DFT results

| compound | space group | case | functional | remark | result |
|---|---|---|---|---|---|
| TaW4 | I4/m, no. 87 | - | r²SCAN-L | - | average DOS within approximately ±0.2 eV of the Fermi level 0.366 states/eV per atom |
| MgCdSe2 | Cm, no. 8 | - | r²SCAN | - | average volume per atom 27.5 Å³/atom |
| VGaO2 | R-3m, no. 166 | - | PBEsol+DMFT | - | maximum dynamically screened moment of a d shell in the paramagnetic state 0.978 μB; maximum equal-time d-shell moment 1.875 μB; quasiparticle mass enhancement factor m*/mb 2.440 |
| K3TaSeTe3 | R3m, no. 160 | V_{Ta}^0 center, 32-atom simulation cell, with respect to the elemental phases | HSE06 | - | defect formation energy 3.17 eV |
| two-layer pseudowollastonite (CaSiO3) | C2/c, no. 15 | Cu_{Ca} center (site 2 of 2), 1 in every 6 substituted | r²SCAN+D3(BJ)-ATM | - | total magnetic moment per cell 1 μB; maximum atom-resolved spin moment 0.722 μB |
| ZnGa2SnN4 | I-4, no. 82 | Sn_{Zn}^0 center, 40-atom simulation cell, with respect to the elemental phases | AM05 | doubtful: it includes the strain energy of another functional's geometry | defect formation energy 2.67 eV |
| Hf3SiC | Cmcm, no. 63 | O_{i}^0 center, supercell of 30 atoms | vdW-DF3-opt2 | - | average DOS within approximately ±0.4 eV of the Fermi level 0.498 states/eV per atom |
| Sn2Ge3Se4Te | Cm, no. 8 | (010) face, 6.1 Å thick | HISS+SOC | - | calculated band gap 1.18 eV |
| MnRu2RhGa2 | C2/m, no. 12 | - | SevenNet-l3i5 (machine-learned potential) | not the ground state | ΔHf -0.33 eV/atom |
| InAl3As2Sb2 | P3m1, no. 156 | (11-20) face, 10.6 Å thick | LDA | doubtful: it includes the strain energy of another functional's geometry | surface energy per unit area 0.53 J/m2 |
| Ti3W2Zn | - | (110) film, about 9 Å thick, with V for the outermost Ti | PBEsol | - | average nearest-neighbor distance 2.549 Å; thickness between the outermost atoms 6.789 Å; shortest interatomic distance between a substituted site and the remainder of the film 2.406 Å |
| CsBH4 | F-43m, no. 216 | - | PBEsol | - | average volume per atom 15.7 Å³/atom |
| CaLa5 | P4/mmm, no. 123 | (110) face, 7.7 Å thick | HSEsol | - | work function Φ 2.86 eV |
| Fe2BiSbO8 | Immm, no. 71 | - | LDA | not the ground state | average DOS within approximately ±0.4 eV of the Fermi level 0.445 states/eV per atom; spin polarization P close to the Fermi level -21.98 %; maximum atom-resolved spin moment 3.667 μB |
| VWRu6 | P-6m2, no. 187 | W_{Ru}^0 center (site 2 of 2), 24-atom simulation cell, with respect to the elemental phases | PBEsol | - | defect formation energy 0.17 eV |
| tavorite-type LiNiSO4F | - | V_{O}^0 center (site 2 of 4), supercell of 32 atoms | PBEsol+DMFT | - | maximum dynamically screened moment of a d shell in the paramagnetic state 1.913 μB; maximum equal-time d-shell moment 1.936 μB |